Calculations on Ta5O7 [P4/mmm] with r²SCAN+rVV10 yield a mean voltage with Li down to 0.05 V of 0.78 V, a capacity for Li down to 0.05 V of 369 mAh/g and a change of volume with Li down to 0.05 V of 79 %.